Task: estimate the r2SCAN+rVV10 result for one Kr atom on free-standing graphene with a ten-atom hole (two fused rings) whose 8 rim atoms each carry one H (at the transition state for passing through).
Answer: pore expansion, average in-plane shift of the nearest C atoms away from the guest 0.08 Å